[DFT-LDA] polar o-Hf0.5Zr0.5O2 with 6.25% of the cations replaced by Lu and 1.56% of the O sites left vacant as compensation, epitaxially strained to the (001) plane of the polar phase at +2% biaxial strain, in its own lowest-energy orientation, single Hf15Zr15Lu2O63 SQS (remark: not checked against measurements): pseudocubic short-axis length = 4.942 Å, pseudocubic lattice parameter bpc, with apc ≤ bpc ≤ cpc = 5.107 Å, longest pseudocubic lattice constant = 5.305 Å
[GGA-PBEsol] charge-compensated Be-doped HfO2, space group Pbcn (No. 60), 3.12% cation-site doping, 1.56% of O sites vacant, epitaxially strained to the (001) plane of the polar phase at -2% biaxial strain, in its own lowest-energy orientation, single Hf31BeO63 SQS (remark: not checked against measurements): pseudocubic short-axis length = 4.932 Å, pseudocubic lattice parameter bpc, with apc ≤ bpc ≤ cpc = 5.125 Å, longest pseudocubic lattice constant = 5.704 Å
[r2SCAN meta-GGA] tetragonal Hf0.5Zr0.5O2 (P42/nmc) whose cation sites are 6.25% La and 6.25% Gd and whose O sites are 3.12% vacant for charge compensation, relaxed lattice parameters and positions (zero stress), one Hf14Zr14La2Gd2O62 SQS, no configurational averaging (remark: not checked against measurements; the tetragonal cell has distorted in this method): pseudocubic short-axis length = 5.141 Å, pseudocubic lattice parameter bpc, with apc ≤ bpc ≤ cpc = 5.145 Å, longest pseudocubic lattice constant = 5.219 Å
[GGA-PBEsol] nonpolar orthorhombic Pbcn polymorph of Hf0.5Zr0.5O2 in which Sc occupies 6.25% of the metal positions and Cl occupies 3.12% of the anion positions, relaxed lattice parameters and positions (zero stress), one Hf15Zr15Sc2O62Cl2 SQS, no configurational averaging (remark: not checked against measurements): pseudocubic short-axis length = 4.971 Å, pseudocubic lattice parameter bpc, with apc ≤ bpc ≤ cpc = 5.220 Å, longest pseudocubic lattice constant = 5.722 Å
[r²SCAN+rVV10] (Mg, Mo)-codoped t-HfO2 (P42/nmc) with dopants on 3.12% and 3.12% of cation sites, respectively, relaxed lattice parameters and positions (zero stress), one Hf30MgMoO64 SQS, no configurational averaging (remark: not checked against measurements): pseudocubic short-axis length = 5.049 Å, pseudocubic lattice parameter bpc, with apc ≤ bpc ≤ cpc = 5.050 Å, longest pseudocubic lattice constant = 5.178 Å
[DFT-LDA] antipolar orthorhombic Pbca ZrO2 with cation fractions of 6.25% calcium and 6.25% molybdenum, relaxed lattice parameters and positions (zero stress), one Zr28Ca2Mo2O64 SQS, no configurational averaging (remark: not checked against measurements): pseudocubic short-axis length = 4.990 Å, pseudocubic lattice parameter bpc, with apc ≤ bpc ≤ cpc = 5.038 Å, longest pseudocubic lattice constant = 5.205 Å
[r2SCAN meta-GGA] antipolar orthorhombic (Pbca) Hf0.5Zr0.5O2 with Sr on 3.12% of the cation sites and compensating vacancies on 1.56% of the O sites, clamped to the polar phase's (001) plane at -2% biaxial strain, in its own lowest orientation, one quasi-random Zr16Hf15SrO63 cell (remark: not checked against measurements): pseudocubic short-axis length = 4.956 Å, pseudocubic lattice parameter bpc, with apc ≤ bpc ≤ cpc = 5.172 Å, longest pseudocubic lattice constant = 5.278 Å
[DFT-LDA] antipolar orthorhombic (Pbca) HfO2 with Eu on 18.8% of the cation sites and compensating vacancies on 4.69% of the O sites, stress-free, one quasi-random Hf26Eu6O61 cell (remark: not checked against measurements; a more distorted form of the stress-free antipolar phase is lower): pseudocubic short-axis length = 5.061 Å, pseudocubic lattice parameter bpc, with apc ≤ bpc ≤ cpc = 5.089 Å, longest pseudocubic lattice constant = 5.180 Å
[r2SCAN meta-GGA] antipolar Pbca phase of ZrO2 with 6.25% Sn substitution on the cation sublattice, epitaxially strained to the (111) plane of the polar phase at 0% biaxial strain, in its own lowest-energy orientation, single Zr30Sn2O64 SQS (remark: not checked against measurements): pseudocubic short-axis length = 5.052 Å, pseudocubic lattice parameter bpc, with apc ≤ bpc ≤ cpc = 5.099 Å, longest pseudocubic lattice constant = 5.277 Å
[HSE06 hybrid DFT] P21/c HfO2 with Se substituting for 6.25% of the anions, fully relaxed Hf32O60Se4 supercell (remark: not checked against measurements): pseudocubic short-axis length = 5.239 Å, pseudocubic lattice parameter bpc, with apc ≤ bpc ≤ cpc = 5.275 Å, longest pseudocubic lattice constant = 5.328 Å
[r2SCAN meta-GGA] monoclinic (P21/c) ZrO2 with Al on 3.12% of the cation sites and H on 1.56% of the anion sites, stress-free, one quasi-random Zr31AlO63H cell (remark: not checked against measurements): pseudocubic short-axis length = 5.152 Å, pseudocubic lattice parameter bpc, with apc ≤ bpc ≤ cpc = 5.203 Å, longest pseudocubic lattice constant = 5.343 Å
[r²SCAN+rVV10] antipolar orthorhombic (Pbca) HfO2 with N on 3.12% of the anion sites and H on 3.12% of the anion sites, fully relaxed Hf32O60N2H2 supercell (remark: not checked against measurements): pseudocubic short-axis length = 4.993 Å, pseudocubic lattice parameter bpc, with apc ≤ bpc ≤ cpc = 5.063 Å, longest pseudocubic lattice constant = 5.216 Å